Computed values

r2SCAN+rVV10 run on (0001) surface of β-Si₃N₄ bearing 6.0 NH₂ and 6.0 NH per square nanometer, band of the C-H stretch of CH bonded to two C and Hf (8 modes per cell) at the reacting site after the step N-H* + Hf(MeCp)2Me(OMe) → N-Hf(MeCp)2(OMe)* + CH4, supercell cross-section 1.5 nm² (remark: such values missed their lab check in r2SCAN+rVV10; the product may have lower forms) finished: harmonic frequency ω of the band's lowest-frequency mode = 3190 cm^-1, position of the band's highest-lying mode in the harmonic approximation = 3246 cm^-1, harmonic wavenumber for polarization perpendicular to the surface = 3211 cm^-1, ν̃_harm for in-plane polarised light = 3225 cm^-1
r2SCAN+rVV10 run on clean Si(001)-(2×1) surface, band of the rock of CH3 bonded to Si (mixed with the wag of SiH2 bonded to C and Ge; 2 modes per cell) at the reacting site after the step SiH3CH3(g) → SiH2CH3* + H* (at neighbouring atoms of two dimers in one row (bare Ge and bare Ge)), supercell cross-section 2.4 nm² (remark: the product may have lower forms) finished: harmonic frequency ω of the band's lowest-frequency mode = 852 cm^-1, position of the band's highest-lying mode in the harmonic approximation = 886 cm^-1